Calculated properties

Compound; Method; Interface energy [J/m²]
Au3Zn/Si(110) contact; DFT-r2SCAN; 0.60
C49-TiSi2 on Si(110), with segregated O; DFT-r2SCAN; -0.09
Sc5Pb3/ZnO(000-1) contact; DFT-r2SCAN; -4.27
Zn on InAlP2(001); DFT-r2SCAN; 0.43
VCoSi/AlAs(110) contact; DFT-r2SCAN; 1.95
HfSi2/Si(110) contact, with Be segregation; DFT-r2SCAN; 1.10
Rh2Si/AlGaN2(000-1) contact; DFT-r2SCAN; 2.18
Au on BP(110); DFT-r2SCAN; 1.49
TaSi2/In2AsP(110) contact; DFT-r2SCAN; 1.49
Mg2Au/6H-SiC(0001) contact; DFT-r2SCAN; 1.62
HfC/SiGe(100) contact; DFT-r2SCAN; 1.43
TiPdGe/SiGe(110) contact; DFT-r2SCAN; 0.89
Au2Bi/InAlP2(110) contact; DFT-r2SCAN; 0.48
Rh/Ga2AsSb(110) contact; DFT-r2SCAN; -0.11
Nb3Pt on 6H-SiC(000-1); DFT-r2SCAN; 1.57
PtPb4/AlAs(001) contact; DFT-r2SCAN; 0.77
YPt3/6H-SiC(0001) contact; DFT-r2SCAN; 1.00
V/BP(001) contact; DFT-r2SCAN; 0.57
WSi2/6H-SiC(000-1) contact; DFT-r2SCAN; 2.41
ScIr/AlGaN2(10-10) contact; DFT-r2SCAN; 0.56
ErAu/AlN(0001) contact; DFT-r2SCAN; 0.99
TiAl2/CdTe(001) contact; DFT-r2SCAN; 0.88
Tl/ZnTe(001) contact; DFT-r2SCAN; 0.18
Tb on ZnS(110); DFT-r2SCAN; -5.02